Computed values

With r2SCAN, we obtain for Ag5GaPd6 (space group Immm, no. 71) a bulk modulus of 138 GPa.